First-principles data

## tetragonal Ba2ZrSnO6 (space group P4/mmm)
DFT-PBE results
volume: 14.9 Å³/atom

## orthorhombic Co2NiAgAl4 (space group Pmmm), -1.5% [100] uniaxial strain
DFT-PBEsol results
density of states within about 0.2 eV of the Fermi level: 0.444 states/eV per atom
spin polarisation near the Fermi level: 8.32 %
largest spin moment on one atom: 0.436 μB
energy relative to the unstrained cell: 1.142 meV/atom
uniaxial stress, positive in tension: -1.709 GPa

## zinc-blende ZnS (space group F-43m), +1.5% (110) biaxial strain
PBE+D3(BJ) results
mean electronic relative permittivity: 5.929
long-wavelength refractive index (mean over directions): 2.435
expt.: unstrained ZnS (F-43m): refractive index 2.26 (infrared ATR crystal); unstrained ZnS (cubic, F-43m): electronic permittivity 5.13

## GeSe (germanium(II) selenide), ultrathin sheet, uniaxially strained by +3% along a shortest lattice vector
DFT-PBEsol results
lattice constant a: 4.060 Å
lattice constant b: 3.975 Å
mean distance to the nearest neighbour: 2.497 Å
height between the outermost atoms: 2.651 Å
shortest distance from Se to its first shell of neighbours: 2.497 Å
longest distance from Se to its first shell of neighbours: 2.710 Å